We ran r2SCAN on CoAuTe2 (space group P63/mmc) (remark: doubtful) and found that its density of states within about 0.2 eV of the Fermi level is 0.388 states/eV per atom.
We ran AM05 on CrB-type NbB (-1.6% (001) biaxial strain) and found that its density of states within about 0.2 eV of the Fermi level is 0.225 states/eV per atom, its mean Fermi velocity is 6.121 10⁵ m/s, its energy relative to the unstrained cell is 11.55 meV/atom and its mean in-plane stress, positive in tension is -10.48 GPa.
We ran r2SCAN on InZnTiNb (space group P4mm) and found that its density of states within about 0.2 eV of the Fermi level is 0.580 states/eV per atom, its mean Fermi velocity is 3.514 10⁵ m/s, its Drude plasma energy (mean over directions) is 3.944 eV, its Drude plasma energy (in the basal plane) is 4.640 eV, its resistivity times mean free path, ρλ (mean over directions) is 15.78 10⁻¹⁶ Ω m² and its resistivity times mean free path, ρλ (in the basal plane) is 11.54 10⁻¹⁶ Ω m².
When Ru2ScGeP (space group I4mm) is calculated with TPSS, the density of states within about 0.2 eV of the Fermi level is 0.355 states/eV per atom.
When RuMo2Ti2 (space group I4/mmm) is calculated with LDA, the density of states within about 0.2 eV of the Fermi level is 0.495 states/eV per atom.
We ran HISS+SOC on Al4NiLaGe2 (space group R-3m) (+2% (0001) biaxial strain, out-of-plane dimension fixed) and found that its density of states within about 0.2 eV of the Fermi level is 0.168 states/eV per atom, its energy relative to the unstrained cell is 10.81 meV/atom and its mean in-plane stress, positive in tension is 4.291 GPa.
We ran PBEsol on VTa2MoC2 (space group Pm) and found that its density of states within about 0.2 eV of the Fermi level is 0.423 states/eV per atom, its shear modulus (Hill average) is 140.6 GPa, its Young's modulus (Hill average) is 357.9 GPa, its Drude plasma energy (mean over directions) is 3.866 eV, its resistivity times mean free path, ρλ (mean over directions) is 15.06 10⁻¹⁶ Ω m² and its Poisson's ratio (Hill average) is 0.273.
When RePt8 (space group I4/mmm) is calculated with LDA, the density of states within about 0.2 eV of the Fermi level is 1.251 states/eV per atom.
When PdRuSc2 (space group P4/mmm) is calculated with HISS, the density of states within about 0.2 eV of the Fermi level is 0.209 states/eV per atom and the mean Fermi velocity is 7.067 10⁵ m/s.
We ran PBEsol on GaTaTiC (space group P-3m1) (+3% (0001) biaxial strain, out-of-plane dimension fixed) and found that its density of states within about 0.2 eV of the Fermi level is 0.329 states/eV per atom, its energy relative to the unstrained cell is 31.33 meV/atom and its mean in-plane stress, positive in tension is 11.48 GPa.
We ran WC on CoRuVSi3 (space group R3m) (P = 3 GPa) and found that its density of states within about 0.2 eV of the Fermi level is 0.667 states/eV per atom.
When ZrTaHf2 (space group Fm-3m) is calculated with SCAN, the density of states within about 0.2 eV of the Fermi level is 1.689 states/eV per atom and the mean Fermi velocity is 3.821 10⁵ m/s.
When TiNb2Mo3 (space group Amm2) is calculated with MS1, the density of states within about 0.2 eV of the Fermi level is 0.973 states/eV per atom.
We ran rVV10 on Ga2InNSb2 (space group Cm) and found that its density of states within about 0.2 eV of the Fermi level is 0.160 states/eV per atom.
When D03 AlCu3 (+2% (111) biaxial strain, out-of-plane dimension fixed) is calculated with LDA, the density of states within about 0.2 eV of the Fermi level is 0.259 states/eV per atom, the mean Fermi velocity is 12.01 10⁵ m/s, the energy relative to the unstrained cell is 11.76 meV/atom and the mean in-plane stress, positive in tension is 7.790 GPa.
We ran WC on Sc4Sb2AsTe (space group Cmmm) and found that its density of states within about 0.2 eV of the Fermi level is 0.347 states/eV per atom.
We ran rev-vdW-DF2 on GaPdBaSi2 (space group I4mm) and found that its density of states within about 0.2 eV of the Fermi level is 0.317 states/eV per atom.
When MoVC2 (space group R3m) is calculated with r2SCAN+SOC, the density of states within about 0.2 eV of the Fermi level is 0.482 states/eV per atom and the mean Fermi velocity is 3.757 10⁵ m/s.
We ran WC on AlYIn (space group P63/mmc) and found that its density of states within about 0.2 eV of the Fermi level is 0.428 states/eV per atom.
When SnPd2Ca2 (space group Immm) is calculated with r2SCAN, the density of states within about 0.2 eV of the Fermi level is 0.458 states/eV per atom, the Drude plasma energy (mean over directions) is 4.628 eV and the resistivity times mean free path, ρλ (mean over directions) is 16.41 10⁻¹⁶ Ω m².
We ran HSE06 on AuTiZr (space group Imma) and found that its density of states within about 0.2 eV of the Fermi level is 0.961 states/eV per atom.
We ran BEEF-vdW on Sn2AgAuPd (space group P3m1) (lattice fixed to that of PdAuCuSn2) and found that its density of states within about 0.2 eV of the Fermi level is 0.314 states/eV per atom.
We ran PBEsol+SOC on InB3Sb4 (space group R3m) (at 10 GPa) and found that its density of states within about 0.2 eV of the Fermi level is 0.274 states/eV per atom.
When AgCo2Si2 (space group P4/mbm) is calculated with LAK, the density of states within about 0.2 eV of the Fermi level is 0.297 states/eV per atom.